Simulation summary

compound  symmetry  system  measured  theory  remark  result
Au<sub>2</sub>GeSSe<sub>2</sub>  Cmc2<sub>1</sub>  -  -  DFT-LDA  doubtful: it relaxed to a cell whose proportions differ from the given one's by over 8%  heat of formation -0.07 eV atom⁻¹
stannite Cu<sub>2</sub>CdSiTe<sub>4</sub>  -  (110) biaxial strain, ε = +2%  -  WC  doubtful: the gap is so narrow that the bands may be crossed or inverted  calculated smallest direct gap 0.138 eV
K3Na3H4F2  Cm  -  -  DFT (PBEsol)  -  longitudinal sound velocity v<sub>l</sub> (polycrystalline) 4.576 km/s; aggregate shear-wave velocity V<sub>S</sub> 2.769 km/s; Debye temperature from elastic constants 353.0 K
Tl<sub>4</sub>SiGe<sub>3</sub>P<sub>4</sub>  Cm  -  -  DFT (PBEsol)  -  atomic volume 25.4 A^3/atom
ordered Mg<sub>0.4</sub>Zn<sub>0.6</sub>Se  R3m  -  -  LMBJ  -  calculated smallest direct gap 3.012 eV
BaAg<sub>2</sub>Pb<sub>2</sub> intermetallic  I4/mmm  -  -  DFT (PBEsol)  -  crystallographic density D<sub>x</sub> 9.100 g/cm³; average nearest-neighbor distance 3.017 Å; unit-cell edge length a 4.879 Å; c lattice constant 11.77 Å; mean Pb-site bond distance (CN = 5) 2.867 Å
Mg<sub>4</sub>ZnS<sub>2</sub>Se<sub>3</sub>  Imm2  (001) biaxial strain, ε = -1.5%  -  r2SCAN meta-GGA  -  ε(0) 7.0
PdAuMg intermetallic  I4mm  -  -  SOGGA11  -  density of states within about 0.2 eV of the Fermi energy 0.346 states/eV per atom; ⟨v<sub>F</sub>⟩ 7.896 10⁵ m/s
Si<sub>5</sub>Sn  I-4m2  -  -  DFT (PBEsol)  -  heat of formation 0.09 eV atom⁻¹
rubidium lithium gallium sulfide (RbLiGa<sub>2</sub>S<sub>4</sub>)  I-4  -  -  DD-RSH-CAM  -  calculated smallest direct gap 4.335 eV
LaPtAl<sub>3</sub> intermetallic  I4mm  -  -  TPSS  -  calculated E<sub>gap</sub> 0.00 eV
BaPtZnAl<sub>2</sub> intermetallic  I4mm  -  -  DFT (PBEsol)  without LO-TO splitting  highest-frequency Γ mode without LO–TO splitting 274 1/cm
lanthanum gold zinc silicide (La<sub>2</sub>AuZnSi<sub>2</sub>)  P-6m2  -  -  r2SCAN meta-GGA  -  electrical resistivity at 300 K 111.2 uOhm cm
CsHO  Cmc21  -  -  r²SCAN+D3(BJ)  -  mean electronic dielectric constant ε<sub>∞</sub> 2.771; long-wavelength refractive index n<sub>∞</sub> averaged over polarisation directions 1.665
K<sub>2</sub>TeS<sub>2</sub>  Cmc2<sub>1</sub>  lattice fixed to that of Rb<sub>2</sub>TeS<sub>2</sub>  -  HSE06 hybrid DFT  -  calculated smallest direct gap 1.938 eV
tantalum niobium tungsten carbide (Ta<sub>4</sub>NbWC<sub>3</sub>)  P3m1  -  -  MACE-MPA-0 (machine-learned potential)  -  elastic modulus C<sub>44</sub> 77.55 GPa; Hill-averaged Poisson ratio 0.326; longitudinal sound velocity v<sub>l</sub> (polycrystalline) 5.354 km/s; aggregate shear-wave velocity V<sub>S</sub> 2.724 km/s; Debye temperature from elastic constants 380.3 K
L11 CuNi  R-3m  -  -  r2SCAN meta-GGA  -  atomic volume 10.9 A^3/atom
Sc2InAlN4  R-3m  +1.5% biaxial strain in the (0001) plane, other dimensions held  -  rMS-RPBEl  -  E<sub>strain</sub> 7.095 meV/atom; mean in-plane stress (negative in compression) 7.192 GPa
strontium gold phosphide (Sr<sub>2</sub>AuP)  Fm-3m  -  -  PET-MAD-S 1.6 (machine-learned potential)  -  Hill-averaged shear modulus G<sub>H</sub> 28.33 GPa; Young's modulus (Voigt–Reuss–Hill average) 70.82 GPa; elastic modulus C<sub>11</sub> 110.7 GPa; elastic modulus C<sub>12</sub> 15.48 GPa; elastic modulus C<sub>44</sub> 19.75 GPa; Hill-averaged Poisson ratio 0.250
In<sub>3</sub>AlSbAs<sub>3</sub>  R3m  -  -  PET-OMat-S (machine-learned potential)  -  minimum optical phonon frequency ω<sub>min</sub> at the Γ point (imaginary modes negative) 34.95 1/cm
Ga<sub>4</sub>Al<sub>3</sub>NP<sub>6</sub>  R3m  -  -  SevenNet-0 (machine-learned potential)  without LO-TO splitting  highest-frequency Γ mode without LO–TO splitting 514 1/cm
indium thallium aluminum antimonide (InTlAl<sub>3</sub>Sb<sub>5</sub>)  Imm2  -  -  HSE06 hybrid DFT  -  calculated smallest direct gap 0.860 eV
HgPb<sub>2</sub>I<sub>2</sub>Cl<sub>2</sub>  Cm  -  -  SOGGA11  -  hole effective mass m<sub>h</sub>* harmonically averaged over directions 0.530 mₑ
W<sub>3</sub>VSi<sub>2</sub>C<sub>6</sub>  P3m1  -  -  PBEsol+DMFT  -  largest long-lived d-shell local moment in the paramagnetic state 0.223 μB; largest instantaneous d-shell magnetic moment 1.714 μB; quasiparticle mass enhancement 1.070
nickel rhodium fluoride (NiRhF<sub>6</sub>)  R-3  lattice fixed to that of ZnRhF<sub>6</sub>  -  r2SCAN meta-GGA  -  net magnetization 0.38 μB/atom
MnFe2Al3  Cmmm  -  -  HISS  -  atomic volume 14.2 A^3/atom
Ti<sub>2</sub>Zn intermetallic  P6<sub>3</sub>/mmc  lattice fixed to that of Ti<sub>2</sub>Al  -  HSE06 hybrid DFT  doubtful: the cells may be in different spin or electronic states, so their differences needn't come from the stated change  density of states within about 0.2 eV of the Fermi energy 0.245 states/eV per atom
half-Heusler TiIrAs  F-43m  P = 8 GPa  -  r2SCAN meta-GGA  -  atomic volume 16.5 A^3/atom
Na2PbHgCl6  R3  +1.5% uniaxial strain along [1-100]  -  r2SCAN meta-GGA  without LO-TO splitting  highest-frequency Γ mode without LO–TO splitting 239 1/cm
zirconium titanium tantalum nitride (ZrTi<sub>2</sub>TaN<sub>4</sub>)  P2/m  -  -  r2SCAN meta-GGA  -  unit-cell edge length a 5.344 Å; b 3.090 Å; c lattice constant 5.350 Å; crystallographic density D<sub>x</sub> 8.447 g/cm³; average nearest-neighbor distance 2.155 Å; lattice angle β of the conventional cell 109.4 °
scandium cobalt aluminum germanide (Sc<sub>3</sub>CoAl<sub>3</sub>Ge<sub>2</sub>)  P-62m  -  -  r2SCAN meta-GGA  -  calculated E<sub>gap</sub> 0.00 eV
rubidium germanide (RbGe)  P-62m  -  RbGe (cubic, P-43n): density = 3.63 g/cm³  r2SCAN meta-GGA  -  crystallographic density D<sub>x</sub> 2.785 g/cm³; average nearest-neighbor distance 2.971 Å; unit-cell edge length a 9.468 Å; c lattice constant 7.286 Å; mean radius of the first coordination shell around the germanium site 2.210 Å